DFT results

- PbAs₄O₁₂ (R3̄): r2SCAN shear modulus G 37 GPa, E 92 GPa